First-principles data

- a-HfO$_2$ slab with 6.7 surface OH per nm², tris(methylcyclopentadienyl)yttrium adsorbed on a full inhibitor layer of aniline (bound by aniline + OH* → C6H6N* + H2O; 4.2 per nm²), less one molecule per cell,, 1.19 nm² surface unit cell, gas-phase pressure of 10 Pa: transition-state theory on optB88-vdW//r2SCAN+rVV10 (remark: not checked against measurements; one patch of a glass that a learned potential made; with estimated vibrations) log10(equilibrium coverage) of the molecularly adsorbed species at 250 °C, as a fraction of sites and with reactions neglected -3.4
- a-SiO$_2$ slab with 4.1 surface OH per nm², reaction O-H* + Ru(tmm)(CO)3 → O-Ru(CO)3(tmm·H)* (Ru(tmm)(CO)3 = tricarbonyl(trimethylenemethane)ruthenium) at a full inhibitor layer of benzoic acid (bound by PhCOOH + OH* → C7H5O2* + H2O; 3.4 per nm²), 1.45 nm² surface unit cell, gas-phase pressure of 10 Pa: transition-state theory on rev-vdW-DF2//r2SCAN+rVV10 (remark: not checked against measurements; from a constrained structure, not a true saddle; one patch of a glass that a learned potential made; other bonds change too; the final products' energy is unknown; the slab has a lower form; with estimated vibrations) log10 of the site-normalized net reaction rate in s⁻¹ at 150 °C, with competing channels neglected -34.6, log10 of the site-normalized net reaction rate in s⁻¹ at 250 °C, with competing channels neglected -28.3, log10 of the site-normalized net reaction rate in s⁻¹ at 350 °C, with competing channels neglected -24.0
- bare Mo(110), reaction MoCl5 → MoCl4* + Cl* at a full inhibitor layer of octylphosphonic acid (bound by OctPO3H2 → PC8H18O3* + ½ H2; 5.9 per nm²), less one molecule per cell,, 1.54 nm² cell, gas at 10 Pa: transition-state theory on optB88-vdW//r2SCAN+rVV10 (remark: not checked against measurements; a product has no bond to the surface, and might desorb; each molecule is taken to wait as the bound ion; from a constrained structure, not a true saddle; the adsorbed precursor is ionized, so this holds only at about one per cell; the reference layer relaxed to a lower form; the top may be a constrained point on the way into the layer; with estimated vibrations) log10 of the site-normalized net reaction rate in s⁻¹ at 250 °C, with competing channels neglected -12.2, log10 of the site-normalized net reaction rate in s⁻¹ at 400 °C, with competing channels neglected -8.2, log10 of the site-normalized net reaction rate in s⁻¹ at 550 °C, with competing channels neglected -6.8
- clean Ru(0001) surface, bis(cyclopentadienyl)cobalt adsorbed on a full inhibitor layer of butanethiol (bound by BuSH → C4H9S* + ½ H2; 5.7 per nm²), less one molecule per cell,, surface cell area 1.57 nm²: r2SCAN+rVV10 (remark: not checked against measurements) molecular adsorption energy, E(surface + molecule) − E(surface) − E(molecule) -0.53 eV
- clean TiN(100) surface, reaction [C6H6N]* + Ru(acac)2(CO)2 → [C6H6N]Ru(acac)2(CO)* + CO (Ru(acac)2(CO)2 = bis(acetylacetonato)dicarbonylruthenium) at a full inhibitor layer of aniline (bound by aniline → C6H6N* + ½ H2; 4.5 per nm²), 1.78 nm² surface unit cell, gas-phase pressure of 10 Pa: transition-state theory on optB88-vdW//r2SCAN+rVV10 (remark: not checked against measurements; from a constrained structure, not a true saddle; the final products' energy is unknown; with estimated vibrations) log10 of the site-normalized net reaction rate in s⁻¹ at 150 °C, with competing channels neglected -66.8, log10 of the site-normalized net reaction rate in s⁻¹ at 250 °C, with competing channels neglected -55.0, log10 of the site-normalized net reaction rate in s⁻¹ at 350 °C, with competing channels neglected -47.0
- bare TaN(100), cubic phase, distorted, HfCl4 adsorbed on a full inhibitor layer of ethanol (bound by EtOH → C2H5O* + ½ H2; 7.8 per nm²), 1.54 nm² surface unit cell, gas-phase pressure of 10 Pa: transition-state theory on rev-vdW-DF2//r2SCAN+rVV10 (remark: not checked against measurements; its electronic state is in doubt; the ideal slab's distortion is peculiar to this cell; with estimated vibrations) log10(equilibrium coverage) of the molecularly adsorbed species at 250 °C, as a fraction of sites and with reactions neglected -10.4
- clean Cu(111) surface, reaction [C5H4N]* + Ru(tmm)(CO)3 → [C5H4N]Ru(tmm)(CO)2* + CO (Ru(tmm)(CO)3 = tricarbonyl(trimethylenemethane)ruthenium) at a full inhibitor layer of pyridine (bound by pyridine → C5H4N* + ½ H2; 4.7 per nm²), 1.48 nm² surface unit cell, gas-phase pressure of 10 Pa: transition-state theory on r2SCAN+rVV10 (remark: not checked against measurements; from a constrained structure, not a true saddle; the final products' energy is unknown; with estimated vibrations) log10 of the site-normalized net reaction rate in s⁻¹ at 150 °C, with competing channels neglected -37.7, log10 of the site-normalized net reaction rate in s⁻¹ at 250 °C, with competing channels neglected -30.7, log10 of the site-normalized net reaction rate in s⁻¹ at 350 °C, with competing channels neglected -25.9
- clean W(110) surface, AlCl3 adsorbed on a full inhibitor layer of butanethiol (bound by BuSH → C4H9S* + ½ H2; 6.1 per nm²), less one molecule per cell,, surface cell area 1.48 nm²: optB88-vdW//r2SCAN+rVV10 (remark: not checked against measurements; it binds more strongly between the inhibitors; the reference layer relaxed to a lower form) molecular adsorption energy, E(surface + molecule) − E(surface) − E(molecule) -0.57 eV
- H-terminated Si(100)-(2×1), one H per surface dimer atom, bis(cyclopentadienyl)nickel adsorbed, 1.18 nm² surface unit cell, gas-phase pressure of 10 Pa: transition-state theory on HSE06-D3(BJ)//r2SCAN+rVV10 (remark: not checked against measurements) log10(equilibrium coverage) of the molecularly adsorbed species at 250 °C, as a fraction of sites and with reactions neglected -7.1
- clean Pt(111) surface, H2O adsorbed on a full inhibitor layer of ethanol (bound by EtOH → C2H5O* + ½ H2; 4.2 per nm²), surface cell area 1.67 nm²: transition-state theory on optB88-vdW//r2SCAN+rVV10 (remark: r2SCAN+rVV10 missed its lab check on layers' densities and losses) Arrhenius activation energy of molecular desorption at 250 °C 0.58 eV, 150 °C rate constant for desorption as the intact molecule, as log10(k/s⁻¹) 9.3, 250 °C rate constant for desorption as the intact molecule, as log10(k/s⁻¹) 10.6, 350 °C rate constant for desorption as the intact molecule, as log10(k/s⁻¹) 11.5, 450 °C rate constant for desorption as the intact molecule, as log10(k/s⁻¹) 12.1
- H-terminated Ge(100)-(2×1), one H per surface dimer atom, reaction Ge-H* + SnCl4 → Ge-SnCl3* + HCl, surface cell area 1.28 nm²: HSE06-D3(BJ)//r2SCAN+rVV10 (remark: r2SCAN+rVV10 missed its lab check on barriers; an approximate top, which may be no true saddle) E$_a$ from the adsorbed state 1.15 eV, transition-state energy relative to the separated reactants 0.51 eV
- amorphous MoO$_3$ slab with a surface OH density of 4.1 per nm², modeling the native oxide on molybdenum, reaction Ru(EtCp)2 → C14H17Ru* + H* (by C-H scission; Ru(EtCp)2 = bis(ethylcyclopentadienyl)ruthenium) at a full inhibitor layer of bis(dimethylamino)dimethylsilane (bound by SiMe2(NMe2)2 + H* → SiC4H12N* + C2H7N; 2.0 per nm²), 1.46 nm² surface unit cell, gas-phase pressure of 10 Pa: transition-state theory on r2SCAN+rVV10 (remark: not checked against measurements; a structure isn't fully relaxed; from a constrained structure, not a true saddle; one patch of a glass that a learned potential made; with estimated vibrations) activation energy for reaction out of the adsorbed state from the Arrhenius equation at 250 °C 1.84 eV, log10 of the frequency factor for reaction of the adsorbed molecule in s⁻¹ at 250 °C 13.6, log10(k/s⁻¹) from the adsorbed state at 250 °C -4.1, base-10 logarithm of the reverse rate coefficient in s⁻¹ at 250 °C -0.3, log10(r$_{fwd}$ / s⁻¹) per site at 250 °C, reverse reaction neglected -12.0
- non-crystalline Si$_3$N$_4$ with 4.3 surface NH$_2$ and 4.3 surface NH per square nanometer, reaction C11H19O2* + H2O → Hthd + OH* at a full inhibitor layer of 2,2,6,6-tetramethyl-3,5-heptanedione (enol) (bound by Hthd + NH2* → C11H19O2* + NH3; 1.7 per nm²), 1.16 nm² surface unit cell, gas-phase pressure of 10 Pa: transition-state theory on HSE06-D3(BJ)//r2SCAN+rVV10 (remark: r2SCAN+rVV10 missed its lab check on layers' densities and losses; crowded by its periodic images; its edge-sharing tetrahedra may be unusually reactive; one patch of a glass that a learned potential made; the slab has a lower form) activation energy for reaction out of the adsorbed state from the Arrhenius equation at 250 °C 0.80 eV, log10(k/s⁻¹) from the adsorbed state at 250 °C 3.1
- a-Al$_2$O$_3$ with 7.2 F/nm², reaction Hf(MeCp)2Me(OMe) → Hf(MeCp)2(OMe)* + Me* (Hf(MeCp)2Me(OMe) = methoxo(methyl)bis(methylcyclopentadienyl)hafnium), 2.22 nm² surface unit cell, gas-phase pressure of 10 Pa: transition-state theory on HSE06-D3(BJ)//r2SCAN+rVV10 (remark: r2SCAN+rVV10 missed its lab check on sticking probabilities; a lower path may exist; a structure isn't fully relaxed; one patch of a glass that a learned potential made; the slab has a lower form; with estimated vibrations) log10(k/s⁻¹) from the adsorbed state at 250 °C -3.7
- amorphous WO3 with 4.1 OH per nm² (a model of tungsten's native oxide), carrying the product of MoO2(acac)2 → MoO2(acac)* + acac*, reaction MoO2(acac)* + H2 → MoHO2* + Hacac, 1.46 nm² cell: optB88-vdW//r2SCAN+rVV10 (remark: not checked against measurements; a structure isn't fully relaxed; one patch of a glass that a learned potential made; the precursor's own reaction is doubtful) ΔE$_r$ for non-interacting reactants going to non-interacting products 1.68 eV, reaction energy for desorption of the gaseous product 0.73 eV
- hydroxylated monoclinic ZrO2(-111), with 4.5 bridging OH per nm², carrying the product of O-H* + Mo(MeCp)(CO)2(NO) → O-Mo(CO)2(NO)* + MeCpH, reaction Mo(CO)2(NO)* + H2 → Mo(CO)(NO)(H2)* + CO (with further changes of bonds, with the co-reactant's H-H bond parted), 1.33 nm² surface unit cell, gas-phase pressure of 10 Pa: transition-state theory on optB88-vdW//r2SCAN+rVV10 (remark: not checked against measurements; other bonds change too; the reference surface relaxed to a lower form) log10 of the site-normalized net reaction rate in s⁻¹ at 150 °C, with competing channels neglected -9.2, log10 of the site-normalized net reaction rate in s⁻¹ at 250 °C, with competing channels neglected -6.9, log10 of the site-normalized net reaction rate in s⁻¹ at 350 °C, with competing channels neglected -5.3, log10 of the site-normalized net reaction rate in s⁻¹ at 450 °C, with competing channels neglected -4.1
- hydroxylated hexagonal La2O3(0001), with 10.0 OH per nm², reaction [C6H5N]H* + Hf(NMe2)4 → [C6H5N]Hf(NMe2)3* + HNMe2 (Hf(NMe2)4 = tetrakis(dimethylamido)hafnium) at a full inhibitor layer of aniline (bound by aniline + OH* → C6H6N* + H2O; 3.3 per nm²), 1.20 nm² cell, gas at 10 Pa: transition-state theory on rev-vdW-DF2//r2SCAN+rVV10 (remark: not checked against measurements; a higher saddle may lie on the way; an unconfirmed saddle; other bonds change too; the slab has a lower form; the surface has many forms, and lower ones may exist; the true top may be higher; with estimated vibrations) log10 of the site-normalized net reaction rate in s⁻¹ at 150 °C, with competing channels neglected -20.6, log10 of the site-normalized net reaction rate in s⁻¹ at 250 °C, with competing channels neglected -18.0, log10 of the site-normalized net reaction rate in s⁻¹ at 350 °C, with competing channels neglected -16.2
- clean (110) surface of molybdenum in comparison with amorphous HfO$_2$ bearing 6.7 OH per square nanometer, initial uptake of bis(ethylbenzene)molybdenum with no inhibitor, gas-phase precursor at a pressure of 10 Pa: transition-state theory on r2SCAN+rVV10 (no better than guessing on published processes) (remark: this method missed its lab check on sticking probabilities; first steps on ideal surfaces, not a film's selectivity; one patch of a glass that a learned potential made; the limits are for a further step that takes 1 s or no time; this approach missed its lab check on selectivity; uptake on HfO2 may be too low; uptake on Mo(110) may be too high) lower estimate of log10 of the relative uptake rate, Mo(110) vs. HfO$_2$, at T = 150 °C 0.0, lower estimate of log10 of the relative uptake rate, Mo(110) vs. HfO$_2$, at T = 250 °C 8.1, lower estimate of log10 of the relative uptake rate, Mo(110) vs. HfO$_2$, at T = 350 °C 7.7, upper limit of log10 of the uptake rate on Mo(110) over that on HfO$_2$ at 150 °C 9.5, upper limit of log10 of the uptake rate on Mo(110) over that on HfO$_2$ at 250 °C 11.4, upper limit of log10 of the uptake rate on Mo(110) over that on HfO$_2$ at 350 °C 12.3